Calculated properties

ωB97M-V//r2SCAN+rVV10 predicts that the reaction Mg(OH)* + Cl* → Mg vacancy + MgCl(OH)(g) at a top Mg atom (originally bonded to 5 Cl) on (10-14)-oriented MgCl2 surface (cell area 1.56 nm²) (remark: not checked against measurements) has an E_des of the etch product of 4.20 eV. HSE06 ΔSCF on r2SCAN geometries predicts that a hydroxyl's O at interstitial H (charge -1; with two electrons trapped on metals) in amorphous phase of In-Ga-Zn-O with 4:2:3 cation stoichiometry (remark: a learned potential made the glass; without the cell's charged background, about 0.2 eV higher per unit of positive charge; most sites may ionize in a larger cell; some sites include a lasting rearrangement of the glass; most sites are probably less stable than at charge +1) has an O 1s core-level shift (CLS) averaged over the 3 sites with 3 In as bonded neighbours and referenced to the mean O binding energy in the defect-free film of 1.03 eV and a ΔBE(O 1s) vs. the defect-free film's O mean, avg. of the 4 sites bonded to 1 In + 2 Zn of 1.19 eV. hybrid DFT (HSE06) predicts that a substitutional carbon impurity at the oxygen site (CO) in orthorhombic ordered Hf0.5Zr0.5O2 (space group Cmmm) (at the 4g position coordinated by 1 Hf and 2 Zr atoms, mean bond length 2.10 Å) (remark: the host's gap may be too narrow) has a transition level ε(3+/4+) measured from the VBM of 2.87 eV, a transition level ε(3+/4+) measured down from the CBM of 2.45 eV, a transition level ε(−/3+) measured from the VBM of 2.89 eV, a transition level ε(−/3+) measured down from the CBM of 2.43 eV, a transition level ε(2−/−) measured from the VBM of 3.12 eV and a transition level ε(2−/−) measured down from the CBM of 2.20 eV. r2SCAN+rVV10 gives an adatom of Hf on free-standing monolayer 1T-PtSe2 (remark: the same atoms are lower as another defect; not checked against measurements) a binding energy of the free neutral atom to the sheet (positive if bound) of 6.81 eV.